Simulation summary

Within r²SCAN, AgAlS2 [R-3m] (-2.4% uniaxial strain along [1-100]) is found to have a total energy per atom referenced to zero strain of 3.546 meV atom⁻¹ and a uniaxial stress (tension positive) of -2.307 GPa.